At the r2SCAN meta-GGA level, the Y-Cu-Zn compound Y$_{2}$CuZn$_{3}$ in Pmm2 shows a shear modulus of 33.4 GPa, a Young's modulus E of 87.5 GPa, a Poisson ratio of 0.31, a calculated density of 6.20 g/cm^3, a bulk modulus under hydrostatic loading of 72.6 GPa and a Ranganathan–Ostoja-Starzewski anisotropy index of 0.50.
According to r2SCAN meta-GGA, calcium silver oxide (CaAg$_{2}$O$_{4}$) in I4$_{1}$/a has a shear modulus of 49.3 GPa, a Young's modulus E of 129 GPa, a Poisson ratio of 0.31, a calculated density of 5.99 g/cm^3, a bulk modulus under hydrostatic loading of 108 GPa and a Ranganathan–Ostoja-Starzewski anisotropy index of 0.73.
According to r²SCAN+rVV10, BaMgAgBi2 in I-4m2 has a shear modulus of 12.8 GPa, a Young's modulus E of 34.8 GPa, a Poisson ratio of 0.36, a calculated density of 7.56 g/cm^3, a bulk modulus under hydrostatic loading of 42.6 GPa and a Ranganathan–Ostoja-Starzewski anisotropy index of 0.24.
At the r2SCAN meta-GGA level, Sc4MgZn3 in P4/mmm shows a shear modulus of 42.0 GPa, a Young's modulus E of 105 GPa, a Poisson ratio of 0.25, a calculated density of 4.21 g/cm^3, a bulk modulus under hydrostatic loading of 69.0 GPa and a Ranganathan–Ostoja-Starzewski anisotropy index of 1.8.
According to r2SCAN meta-GGA, Mg2In8Ga in P4/mmm has a shear modulus of 6.1 GPa, a Young's modulus E of 17.6 GPa, a Poisson ratio of 0.43, a calculated density of 6.36 g/cm^3, a bulk modulus under hydrostatic loading of 44.5 GPa and a Ranganathan–Ostoja-Starzewski anisotropy index of 1.5.
According to r2SCAN meta-GGA, the Sr-Ca-Au-Ga compound SrCaAu$_{2}$Ga$_{2}$ in P$\bar{3}$m1 has a shear modulus of 28.3 GPa, a Young's modulus E of 73.3 GPa, a Poisson ratio of 0.30, a calculated density of 7.89 g/cm^3, a bulk modulus under hydrostatic loading of 54.4 GPa and a Ranganathan–Ostoja-Starzewski anisotropy index of 0.62.
According to r2SCAN meta-GGA, HfZr2B6 in P6/mmm has a shear modulus of 243 GPa, a Young's modulus E of 549 GPa, a Poisson ratio of 0.13, a calculated density of 7.74 g/cm^3, a bulk modulus under hydrostatic loading of 247 GPa and a Ranganathan–Ostoja-Starzewski anisotropy index of 0.15.
According to r2SCAN meta-GGA, GdPd2Si in Pnma has a shear modulus of 47.1 GPa, a Young's modulus E of 126 GPa, a Poisson ratio of 0.34, a calculated density of 9.28 g/cm^3, a bulk modulus under hydrostatic loading of 131 GPa and a Ranganathan–Ostoja-Starzewski anisotropy index of 0.20.
At the r2SCAN meta-GGA level, the Mg-Pd-Zn compound Mg$_{2}$Pd$_{9}$Zn in P4/mmm shows a shear modulus of 39.9 GPa, a Young's modulus E of 110 GPa, a Poisson ratio of 0.38, a calculated density of 9.91 g/cm^3, a bulk modulus under hydrostatic loading of 151 GPa and a Ranganathan–Ostoja-Starzewski anisotropy index of 1.8.
According to r2SCAN meta-GGA, Y2O2(CO3) in Cmcm has a shear modulus of 57.2 GPa, a Young's modulus E of 151 GPa, a Poisson ratio of 0.32, a calculated density of 4.62 g/cm^3, a bulk modulus under hydrostatic loading of 137 GPa and a Ranganathan–Ostoja-Starzewski anisotropy index of 0.85.
At the r2SCAN meta-GGA level, zirconium silicide (ZrSi$_{2}$) in Cmmm shows a shear modulus of 97.8 GPa, a Young's modulus E of 234 GPa, a Poisson ratio of 0.20, a calculated density of 4.81 g/cm^3, a bulk modulus under hydrostatic loading of 128 GPa and a Ranganathan–Ostoja-Starzewski anisotropy index of 0.28. Measurements on ZrSi2 (Cmcm) find a Poisson's ratio of 0.22. Measurements on ZrSi2 (orthorhombic, Cmcm) find a Young's modulus of 234.8 GPa and a density of 4880 kg/m³, or 4.88 g/cm³.
At the r2SCAN meta-GGA level, strontium copper nitride (Sr$_{6}$Cu$_{3}$N$_{5}$) in P4$_{2}$mc shows a shear modulus of 30.2 GPa, a Young's modulus E of 78.7 GPa, a Poisson ratio of 0.30, a calculated density of 4.79 g/cm^3, a bulk modulus under hydrostatic loading of 66.8 GPa and a Ranganathan–Ostoja-Starzewski anisotropy index of 0.34.